First-principles data

r2SCAN+rVV10 run on Pca2_1 HfO₂ (001) slab in vacuum (6 cation layers), polar c axis, 2 O replaced by NH per 26 Å² cell on each surface, faces labeled by the as-cut polarization (remark: not checked against measurements; the film left that phase as it relaxed, and what it became depends on the search; rough, as the bare film leaves this phase) finished: substitution energy relative to the clean slab, per O replaced by NH, with NH₃ as reactant and H₂O as by-product (negative if exothermic) = 1.048 eV
PBEsol on HSE06 geometries run on diamond cubic Si (Fd-3m), interstitial Os, charge +1, spin 1/2, about D2d symmetry, nucleus: Os with 10 Si at 2.45 to 2.75 Å, part of the defect and with the most spin (remark: sensitive to the k-mesh) finished: Voronoi spin population of the atom = 0.275 electrons
rev-vdW-DF2 run on net ALD reaction Mo(C₆H₆)₂(g) + 2 SiH₃N(CH₃)₂(g) → MoSi₂(s) + 4 H₂(g) + 2 CH₃NCH₂(g) + 2 C₆H₆(g) (remark: this method missed its lab check, putting depositions too far uphill) finished: ZPE-uncorrected reaction energy (electronic energies only) = -0.34 eV, ΔrG at 200 °C, pi = 1 bar for every gas = -3.80 eV, ΔrG at 300 °C, pi = 1 bar for every gas = -4.42 eV, ΔrG at 400 °C, pi = 1 bar for every gas = -5.05 eV
HSE06 + Boltzmann transport with a constant mean free path run on L12 PdCu₃, r2SCAN-optimized geometry (remark: the same calculation in r2SCAN missed its lab check) finished: ordinary low-field Hall coefficient RH at 295 K (negative for electrons) = -0.218 ×10⁻¹⁰ m³/C
r²SCAN run on amorphous-phase InGaZnO₄, O atom (bonded to 3 In and 1 Ga; 2.77 Å from the defect) at an O vacancy holding one H (charge +1; as H on metal; the missing O was bonded to 2 Ga and 1 Zn; nearest metals Ga at 1.9 Å, Zn at 2.4 Å, Ga at 2.9 Å, Ga at 3.0 Å and In at 3.5 Å) (remark: such values missed their lab check; a learned potential made the glass) finished: oxygen-17 quadrupolar coupling C_Q = -2.63 MHz, quadrupole asymmetry parameter η = 0.81
r2SCAN-D4//ωB97X-D3(BJ) run on gaseous AlCp, name: (cyclopentadienyl)aluminium (remark: not checked against measurements) finished: ionisation energy (vertical) = 7.74 eV, adiabatic ionisation energy = 7.34 eV
r2SCAN+rVV10 run on Ge on Mo's site in free-standing monolayer 2H-MoSe2 (remark: not checked against measurements) finished: formation energy when neutral (from diamond-structure Ge and bcc Mo) = 4.50 eV
RPBE//rev-vdW-DF2 run on dissociation of SiH₃OC(CH₃)(CHC(CH₃)(O))* into acac* and SiH₃* on Si-terminated CoSi₂(111), acac: acetylacetonate finished: transition-state level on the energy profile, with the gas-phase reactant as zero = 0.84 eV